DFT results

monoclinic HfO2 (space group P21/c), Cr on Hf's site, charge +1, spin 1/2, about C1 symmetry, nucleus: O with 1 Cr at 1.83 Å and 2 Hf at 2.10 to 2.12 Å, 1.83 Å from the atom with the most spin | PBEsol on HSE06 geometries | isotropic hyperfine parameter a for ¹⁷O: 2.90 MHz | uniaxial hyperfine constant b of the oxygen-17 nucleus (A∥ = a + 2b): -5.36 MHz | ¹⁷O NQCC: -3.32 MHz | net unpaired spin inside the atomic Voronoi polyhedron: -0.004 electrons
α-quartz SiO2, (C_Si + C_O) complex, charge -1, spin 1/2, about C1 symmetry, nucleus: O with 1 C at 1.41 Å and 1 Si at 1.62 Å, 2.45 Å from the atom with the most spin | PBEsol on HSE06 geometries (remark: this charge is never the stable one) | isotropic hyperfine parameter a for ¹⁷O: -23.1 MHz | uniaxial hyperfine constant b of the oxygen-17 nucleus (A∥ = a + 2b): -4.43 MHz | ¹⁷O NQCC: -9.45 MHz | net unpaired spin inside the atomic Voronoi polyhedron: 0.029 electrons